Computed values

Compound  Space group  System  Functional  Remark  Result
Cd4HgMgTe8Zn2  #44  -  PET-OMAD-S+D3(BJ) (machine-learned potential)  -  bulk modulus B 45 GPa
Pd4Sb2Y  #136  (001) face, 10.8 Å slab  r2SCAN meta-GGA  -  WF 4.48 eV
Ni5AgIn9  P31m  neutral In-on-Ni antisite (next to 8 In and 3 Ni), 30-atom cell  WC  -  D(E) averaged from about 0.4 eV below to about 0.4 eV above E_F 0.292 states/eV per atom
Cu3In2Pd4  #12  -  HSE06 hybrid DFT  -  polycrystalline transverse sound velocity 1.772 km/s; Debye temperature from elastic constants 241.0 K
Al6NbNi3Ta2  #8  neutral Nb-on-Al antisite (Nb_Al) (site 1 of 6), 36-atom host supercell  r2SCAN meta-GGA  -  average outward movement of the atoms coordinating the defect site 0.017 Å; largest displacement of a host atom 0.126 Å
AlGa2Ni2  -  (11-20)-oriented film, thickness t ≈ 8 Å (ordered-cell indices)  HISS  -  D(E) averaged from about 0.2 eV below to about 0.2 eV above E_F 0.311 states/eV per atom
Ba2NbO6Sn  #225  -  MS2  doubtful: it includes the strain energy of another functional's geometry  mixing enthalpy with respect to Pm-3m BaSnO3 and Pm-3m BaNbO3 72.79 meV per atom
S5SeTaW2  #8  -  r2SCAN+D3(BJ)  -  D(E) averaged from about 0.4 eV below to about 0.4 eV above E_F 0.352 states/eV per atom
Hf3Si2  -  (101) film, about 8 Å thick, with Zr for the outermost Hf  r2SCAN meta-GGA  -  D(E) averaged from about 0.2 eV below to about 0.2 eV above E_F 0.749 states/eV per atom
tantalum tetratelluride (TaTe4)  #15  In dopant on a Ta site (In_Ta), 1 in every 6 substituted  PET-OMat-S (machine-learned potential)  -  energy of substitution 1.92 eV
AlCo4W  #164  (10-10) face, 4.0 Å slab  BLYP+SOC  -  WF 4.07 eV
C6MoSi5  #156  neutral Si monovacancy (V_Si) (site 4 of 5), 48-atom supercell, referenced to the pure elements  DFT (PBEsol)  -  ΔE_f 6.87 eV